Simulation summary

## amorphous indium gallium oxide with an atomic In:Ga ratio of 1:2, O atom (bonded to 2 In and 1 Ga; 2.94 Å from the defect) at interstitial H (charge -1; as a hydroxyl; nearest metals Ga at 2.4 Å, Ga at 2.5 Å, Ga at 2.6 Å, Ga at 2.6 Å and In at 2.8 Å)
HSE06 on r2SCAN geometries results
remark: such values missed their lab check; a learned potential made the glass; metals trap two of the electrons, and in HSE06 such forms are almost never as stable as charge +1; includes a lasting rearrangement of the glass
quadrupole coupling C_Q of ¹⁷O: 6.61 MHz

## amorphous indium gallium zinc oxide with an atomic ratio of In:Ga:Zn = 2:3:1, O atom (bonded to 2 In, 1 Ga and 1 Zn at 1.91 to 2.26 Å), sample 5, generated by quenching, no defect introduced
LAK on r2SCAN geometries results
remark: such values missed their lab check; a learned potential made the glass
quadrupole coupling C_Q of ¹⁷O: -2.43 MHz

## amorphous gallium zinc oxide with an atomic Ga:Zn ratio of 2:1, O atom (bonded to 1 Ga and 2 Zn; to 2 Ga and 1 Zn without the defect; 3.95 Å from the defect) at an O vacancy (charge +2; the missing O was bonded to 3 Ga; nearest metals Ga at 1.7 Å, Ga at 1.9 Å, Ga at 2.5 Å, Ga at 3.3 Å and Zn at 3.3 Å)
r2SCAN meta-GGA results
remark: such values missed their lab check; a learned potential made the glass; includes a lasting rearrangement of the glass
quadrupole coupling C_Q of ¹⁷O: 5.77 MHz
field-gradient asymmetry η: 0.61

## amorphous gallium zinc oxide with an atomic Ga:Zn ratio of 1:5, O atom (bonded to 3 Zn; to 4 Zn without the defect; 3.50 Å from the defect) at an O vacancy (charge +2; the missing O was bonded to 1 Ga and 3 Zn; nearest metals Zn at 2.0 Å, Zn at 2.4 Å, Zn at 2.6 Å, Ga at 2.6 Å and Zn at 3.0 Å)
r2SCAN meta-GGA results
remark: such values missed their lab check; a learned potential made the glass
quadrupole coupling C_Q of ¹⁷O: 4.79 MHz
field-gradient asymmetry η: 0.32

## amorphous In-Ga oxide (In:Ga = 1:5), O atom (bonded to 3 Ga; 3.85 Å from the defect) at interstitial H (charge -1; as a hydroxyl; nearest metals Ga at 2.3 Å, Ga at 2.6 Å, In at 2.7 Å, Ga at 2.8 Å and Ga at 3.1 Å)
r2SCAN meta-GGA results
remark: such values missed their lab check; a learned potential made the glass; metals trap two of the electrons, and in HSE06 such forms are almost never as stable as charge +1
quadrupole coupling C_Q of ¹⁷O: 4.75 MHz
field-gradient asymmetry η: 0.41

## amorphous indium gallium zinc oxide with an atomic ratio of In:Ga:Zn = 3:2:1, O atom (bonded to 3 In and 1 Zn at 2.01 to 2.26 Å), sample 6, generated by quenching, no defect introduced
LAK on r2SCAN geometries results
remark: such values missed their lab check; a learned potential made the glass
quadrupole coupling C_Q of ¹⁷O: 2.43 MHz

## amorphous gallium zinc oxide with an atomic Ga:Zn ratio of 5:1, O atom (bonded to 3 Ga; 3.00 Å from the defect) at an O vacancy with one H 2.4 Å away (charge -1; as H on metal; the missing O was bonded to 2 Ga and 1 Zn; the metals nearest to the vacant site are Ga at 1.5 Å, Zn at 1.7 Å, Ga at 2.1 Å, Ga at 2.6 Å and Ga at 2.9 Å)
r2SCAN meta-GGA results
remark: such values missed their lab check; a learned potential made the glass; metals trap two of the electrons; the sign means little, as η is near 1
quadrupole coupling C_Q of ¹⁷O: 4.74 MHz
field-gradient asymmetry η: 0.99

## amorphous In-Zn oxide (In:Zn = 5:1), O atom (bonded to 3 In and 1 Zn; 3.27 Å from the defect) at an O vacancy with one H 2.1 Å away (charge -1; as H on metal; the missing O was bonded to 3 In; the metals nearest to the vacant site are In at 1.7 Å, In at 1.8 Å, In at 2.2 Å, In at 3.6 Å and In at 3.9 Å)
HSE06 on r2SCAN geometries results
remark: such values missed their lab check; a learned potential made the glass; the structure isn't a minimum in HSE06; metals trap two of the electrons, and in HSE06 such forms are almost never as stable as charge +1
quadrupole coupling C_Q of ¹⁷O: 2.14 MHz

## amorphous indium gallium zinc oxide with an atomic ratio of In:Ga:Zn = 1:3:6, O atom (bonded to 4 Zn; 3.06 Å from the defect) at an O vacancy holding one H (charge -1; as H on metal; the missing O was bonded to 1 In, 1 Ga and 2 Zn; nearest metals Zn at 1.5 Å, Ga at 1.7 Å, Zn at 2.0 Å, In at 2.6 Å and Ga at 3.5 Å)
r2SCAN meta-GGA results
remark: such values missed their lab check; a learned potential made the glass; metals trap two of the electrons, and in HSE06 such forms are almost never as stable as charge +1
quadrupole coupling C_Q of ¹⁷O: -0.85 MHz
field-gradient asymmetry η: 0.76

## amorphous gallium zinc oxide with an atomic Ga:Zn ratio of 1:1, O atom (bonded to 2 Ga and 1 Zn; 2.41 Å from the defect) at interstitial H (charge -1; as H on metal; nearest metals Zn at 1.7 Å, Ga at 1.8 Å, Zn at 2.6 Å, Ga at 2.7 Å and Zn at 2.7 Å)
LAK on r2SCAN geometries results
remark: such values missed their lab check; a learned potential made the glass; usually not the lowest form at this charge
quadrupole coupling C_Q of ¹⁷O: 4.89 MHz

## amorphous form of In2O3, O atom (bonded to 3 In at 2.07 to 2.16 Å), sample 7, generated by quenching, no defect introduced
r2SCAN with semicore states results
remark: such values missed their lab check; a learned potential made the glass
quadrupole coupling C_Q of ¹⁷O: 5.06 MHz

## amorphous indium gallium zinc oxide with an atomic ratio of In:Ga:Zn = 1:4:1, O atom (bonded to 1 In, 2 Ga and 1 Zn at 1.97 to 2.31 Å), sample 4, generated by quenching, no defect introduced
r2SCAN with semicore states results
remark: such values missed their lab check; a learned potential made the glass
quadrupole coupling C_Q of ¹⁷O: 3.31 MHz